monoclinic Mg2ZnN2 (C2/m) was studied in r2SCAN meta-GGA, where its Mg phonon band center equals 321 cm⁻¹, its Zn phonon band center equals 175 cm⁻¹ and its N phonon band center equals 491 cm⁻¹.
tetragonal K2UO4 (I4/mmm) was studied in r2SCAN + SOC, where its carrier concentration n = p in the undoped material at 900 K equals 3.3e+16 cm^-3.
monoclinic CaAsP (C2) (temp. 600 K) was studied in r2SCAN meta-GGA, where its a-axis lattice thermal conductivity of a single 100 nm grain equals 1.9 W m⁻¹ K⁻¹, its κ_L along b in a single 100 nm grain equals 1.2 W m⁻¹ K⁻¹ and its lattice thermal conductivity along the c axis within a single 100 nm grain equals 1.7 W m⁻¹ K⁻¹.
Within r2SCAN meta-GGA, monoclinic YSc5N6 (C2/m) is found to have a high-frequency dielectric constant of 10.2, an ionic dielectric constant of 53.3, a n of 3.19, a double refraction of 0.015, a reflectance in the transparent region below the gap of 0.273 and an optical polarizability of 25.8 Å³ per formula unit.
trigonal V2O2(CN2) (P-3m1) (temp. 600 K) was studied in r2SCAN meta-GGA, where its median phonon mean free path for heat conduction equals 5.7 nm, its v_median of heat-carrying phonons equals 3.8 km/s and its median relaxation time τ of the heat carriers equals 1.3 ps.
Within r2SCAN+rVV10, hexagonal ordered W0.75Mo0.25Te0.5Se1.5 (P-6m2) (temp. 600 K) is found to have a phonon frequency at which cumulative κ_lat reaches 50% of the total of 67 cm⁻¹ and a phonon frequency at which cumulative κ_lat reaches 90% of the total of 110 cm⁻¹.
Within r2SCAN+rVV10 and r2SCAN, rhombohedral SnP2Se6 (R3) is found to have a maximum longitudinal piezoelectric stress coefficient of 0.10 C/m², a maximum longitudinal piezoelectric strain coefficient of 2.0 pC/N, a max. shear d coefficient of 14.2 pC/N, an absolute hydrostatic piezoelectric constant d_h of 0.7 pC/N, a largest longitudinal piezoelectric voltage constant of 18.7 mV m/N and a largest electromechanical coupling k_t² of 0.1 %.
Within PBEsol + SOC, orthorhombic YAu (Cmcm) is found to have an electron–phonon coupling constant λ of 0.34, a relative contribution of the three lowest phonon branches to λ of 38 %, a T_c of 0.00 K, a superconducting critical temperature T_c (anisotropic calculation) of 0.00 K, an electronic specific heat coefficient γ including electron-phonon enhancement of 4.2 mJ/(K² mol of formula units) and a N_↑(E_F) + N_↓(E_F) of 0.67 per eV per atom.
Within r2SCAN meta-GGA, tetragonal Zn2AuGaTe4 (I-42m) is found to have a Kurtz–Perry effective second-harmonic generation coefficient d_KP of 121 pm/V, a largest nonlinear optical coefficient d with fundamental and second harmonic polarised in the same direction of 165 pm/V and a nonlinear optical Miller delta δ_M of 0.147 pm/V.
Within r2SCAN + SOC, CuPtAsS2 (Cmc21) (remark: The undoped crystal's own electrons and holes change the coefficient by 10 μV/K or more up to 10²⁰ per cm³ at 300 K, up to 10²⁰ at 600 K and up to 10²¹ at 900 K, and the second set's often at heavier doping and lower temperature too. Those values, of which some even have their sign reversed, hang on the overlap, and on giving electrons and holes the same relaxation time. r2SCAN can close a real gap. HSE06 gives these bands a gap of 0.43 eV) is found to have an undoped Seebeck coefficient at 300 K of -29 uV/K, an undoped Seebeck coefficient at 600 K of -41 uV/K and an undoped Seebeck coefficient at 900 K of -42 uV/K.
Within r2SCAN meta-GGA, K2TeO3 (P-3) is found to have a F_vib(50 K) of 46 meV/atom, a F_vib(100 K) of 42 meV/atom, a F_vib(200 K) of 23 meV/atom, a F_vib(298 K) of -6 meV/atom, a F_vib(600 K) of -132 meV/atom and a F_vib(1000 K) of -356 meV/atom.
Fe3Si2O8 (P21/c) (at 300 K) was studied in r2SCAN+U, where its phonon frequency at 50% of cumulative κ_lat (grain size 100 nm) equals 93 cm⁻¹ and its phonon frequency at 90% of cumulative κ_lat (grain size 100 nm) equals 222 cm⁻¹.